Calculated properties

amorphous In-Ga-Zn oxide (In:Ga:Zn = 3:1:1), O atom (bonded to 2 In and 2 Zn; 3.58 Å from the defect) at interstitial H (charge +1; as a hydroxyl; nearest metals In at 2.4 Å, Zn at 2.5 Å, Zn at 2.6 Å, In at 2.6 Å and In at 2.6 Å) by LAK on r²SCAN geometries (remark: such values missed their lab check; a learned potential made the glass) => ¹⁷O quadrupolar coupling constant C_Q -1.56 MHz
a-GaZnO (Ga:Zn = 1:1), O atom (bonded to 1 Ga and 2 Zn; 2.90 Å from the defect) at an O vacancy holding one H (charge -1; as H on metal; the missing O was bonded to 2 Ga and 1 Zn; nearest metals Ga at 1.2 Å, Ga at 1.7 Å, Zn at 2.7 Å, Ga at 3.5 Å and Zn at 3.6 Å) by r2SCAN (remark: such values missed their lab check; a learned potential made the glass; metals trap two of the electrons) => ¹⁷O quadrupolar coupling constant C_Q 4.71 MHz, electric-field-gradient (EFG) asymmetry η 0.38
amorphous InGaZnO_x (In/Ga/Zn molar ratio 1/1/4), O atom (bonded to 4 Zn; 3.53 Å from the defect) at an O vacancy holding one H (charge -1; as H on metal; the missing O was bonded to 1 Ga and 2 Zn; nearest metals Ga at 1.6 Å, Zn at 1.7 Å, Zn at 2.3 Å, Zn at 3.1 Å and Zn at 3.2 Å) by r2SCAN (remark: such values missed their lab check; a learned potential made the glass; metals trap two of the electrons, and in HSE06 such forms are almost never as stable as charge +1) => ¹⁷O quadrupolar coupling constant C_Q 0.70 MHz, electric-field-gradient (EFG) asymmetry η 0.84
amorphous In-Ga-Zn oxide (In:Ga:Zn = 3:2:1), O atom (bonded to 2 In, 1 Ga and 1 Zn; 3.76 Å from the defect) at interstitial H (charge -1; as a hydroxyl; nearest metals Ga at 2.4 Å, In at 2.7 Å, Ga at 2.8 Å, Ga at 3.0 Å and Ga at 3.0 Å) by r2SCAN (remark: such values missed their lab check; a learned potential made the glass; metals trap two of the electrons, and in HSE06 such forms are almost never as stable as charge +1) => ¹⁷O quadrupolar coupling constant C_Q 2.71 MHz, electric-field-gradient (EFG) asymmetry η 0.89
a-InZnO (In:Zn = 1:3), O atom (bonded to 1 In and 2 Zn; to 1 In and 3 Zn without the defect; 3.01 Å from the defect) at an O vacancy holding one H (charge +1; as H on metal; the missing O was bonded to 1 In and 3 Zn; nearest metals In at 1.8 Å, Zn at 2.1 Å, Zn at 2.2 Å, Zn at 2.2 Å and In at 3.3 Å) by r2SCAN (remark: such values missed their lab check; a learned potential made the glass) => ¹⁷O quadrupolar coupling constant C_Q 4.38 MHz, electric-field-gradient (EFG) asymmetry η 0.32
amorphous In-Zn oxide (In:Zn = 1:2), O atom (bonded to 3 In and 1 Zn at 1.95 to 2.59 Å), defect-free, quenched sample 4 by HSE06 on r²SCAN geometries (remark: such values missed their lab check; a learned potential made the glass) => ¹⁷O quadrupolar coupling constant C_Q 4.16 MHz
amorphous InGaZnO_x (In/Ga/Zn molar ratio 1/4/1), O atom (bonded to 3 Ga; 3.19 Å from the defect) at an O vacancy holding one H (charge -1; as H on metal; the missing O was bonded to 1 In and 2 Ga; nearest metals In at 1.8 Å, Ga at 1.8 Å, Ga at 2.4 Å, Ga at 3.2 Å and Ga at 3.3 Å) by r2SCAN (remark: such values missed their lab check; a learned potential made the glass; metals trap two of the electrons, and in HSE06 such forms are almost never as stable as charge +1) => ¹⁷O quadrupolar coupling constant C_Q 3.62 MHz, electric-field-gradient (EFG) asymmetry η 0.76
a-GaZnO (Ga:Zn = 5:1), O atom (bonded to 3 Ga and 1 Zn; 3.47 Å from the defect) at an O vacancy holding two H (charge +2; as one H on metal and a hydroxyl; the missing O was bonded to 3 Ga; nearest metals Ga at 1.8 Å, Ga at 1.8 Å, Ga at 2.5 Å, Ga at 3.3 Å and Ga at 3.4 Å) by LAK on r²SCAN geometries (remark: such values missed their lab check; a learned potential made the glass) => ¹⁷O quadrupolar coupling constant C_Q -2.82 MHz
a-GaZnO (Ga:Zn = 1:2), O atom (bonded to 1 Ga and 2 Zn; 2.94 Å from the defect) at an O vacancy holding two H (charge +2; as one H on metal and a hydroxyl; the missing O was bonded to 1 Ga and 3 Zn; nearest metals Ga at 1.7 Å, Zn at 2.3 Å, Zn at 2.8 Å, Zn at 3.0 Å and Zn at 3.4 Å) by HSE06 on r²SCAN geometries (remark: such values missed their lab check; a learned potential made the glass) => ¹⁷O quadrupolar coupling constant C_Q 4.74 MHz
amorphous InGaZnO_x (In/Ga/Zn molar ratio 1/3/2), O atom (bonded to 1 In, 1 Ga and 2 Zn; 3.75 Å from the defect) at an O vacancy with one H 2.6 Å away (charge -1; as H on metal; the missing O was bonded to 1 Ga and 3 Zn; the metals nearest to the vacant site are Ga at 1.5 Å, Zn at 1.7 Å, Zn at 1.8 Å, Zn at 3.0 Å and Ga at 3.3 Å) by HSE06 on r²SCAN geometries (remark: such values missed their lab check; a learned potential made the glass; metals trap two of the electrons, and in HSE06 such forms are almost never as stable as charge +1; the sign means little, as η is near 1) => ¹⁷O quadrupolar coupling constant C_Q -1.49 MHz
a-InZnO (In:Zn = 1:5), O atom (bonded to 2 In and 2 Zn; to 2 In and 1 Zn without the defect; 2.50 Å from the defect) at interstitial H (charge +1; as a hydroxyl; nearest metals Zn at 2.4 Å, Zn at 2.4 Å, Zn at 2.5 Å, Zn at 2.8 Å and Zn at 2.8 Å) by HSE06 on r²SCAN geometries (remark: such values missed their lab check; a learned potential made the glass) => ¹⁷O quadrupolar coupling constant C_Q -3.09 MHz
a-GaZnO (Ga:Zn = 1:5), O atom (bonded to 4 Zn; 2.74 Å from the defect) at an O vacancy holding one H (charge -1; as H on metal; the missing O was bonded to 4 Zn; nearest metals Zn at 1.6 Å, Zn at 1.8 Å, Zn at 1.8 Å, Zn at 2.5 Å and Zn at 3.4 Å) by r2SCAN (remark: such values missed their lab check; a learned potential made the glass; metals trap two of the electrons, and in HSE06 such forms are almost never as stable as charge +1) => ¹⁷O quadrupolar coupling constant C_Q -2.82 MHz, electric-field-gradient (EFG) asymmetry η 0.77
low-density a-InGaZnO4 model with ρ = 4.75 g·cm⁻³, O atom (bonded to 1 In, 1 Ga and 2 Zn; 2.62 Å from the defect) at an O vacancy holding two H (charge 0; as two H on metals; the missing O was bonded to 2 In, 1 Ga and 1 Zn; nearest metals In at 2.0 Å, Ga at 2.3 Å, Zn at 2.6 Å, In at 2.6 Å and Zn at 3.5 Å) by HSE06 on r²SCAN geometries (remark: such values missed their lab check; a learned potential made the glass; includes a lasting rearrangement of the glass) => ¹⁷O quadrupolar coupling constant C_Q -2.65 MHz
amorphous InGaZnO_x (In/Ga/Zn molar ratio 5/1/3), O atom (bonded to 1 In and 2 Zn; to 1 In, 1 Ga and 2 Zn without the defect; 1.75 Å from the defect) at an O vacancy (charge +2; the missing O was bonded to 1 In, 1 Ga and 1 Zn; nearest metals Ga at 1.8 Å, Zn at 2.1 Å, In at 2.4 Å, Zn at 3.3 Å and In at 3.4 Å) by r2SCAN (remark: such values missed their lab check; a learned potential made the glass) => ¹⁷O quadrupolar coupling constant C_Q 4.29 MHz, electric-field-gradient (EFG) asymmetry η 0.61
a-InGaO (In:Ga = 1:1), O atom (bonded to 3 In at 2.08 to 2.13 Å), melt-quench model no. 7, without defects by r2SCAN (remark: such values missed their lab check; a learned potential made the glass) => ¹⁷O quadrupolar coupling constant C_Q 5.99 MHz, electric-field-gradient (EFG) asymmetry η 0.55
amorphous InGaZnO_x (In/Ga/Zn molar ratio 2/1/2), O atom (bonded to 1 In, 1 Ga and 1 Zn; 3.60 Å from the defect) at an O vacancy (charge +2; the missing O was bonded to 2 In and 1 Ga; nearest metals Ga at 2.0 Å, In at 2.4 Å, In at 2.4 Å, Zn at 3.1 Å and Ga at 3.3 Å) by HSE06 on r²SCAN geometries (remark: such values missed their lab check; a learned potential made the glass) => ¹⁷O quadrupolar coupling constant C_Q 6.04 MHz